Simulation summary

Mn4Fe in I4/m; BLYP (remark: doubtful: it includes the strain energy of another functional's geometry); ΔHf: 0.15 eV atom⁻¹
Na2Hg2GeSn in P-6m2, no. 187; SevenNet-l3i5 (machine-learned potential) (remark: doubtful: it relaxed to a cell whose proportions differ from the given one's by over 8%); volume per atom: 24.3 Å³/atom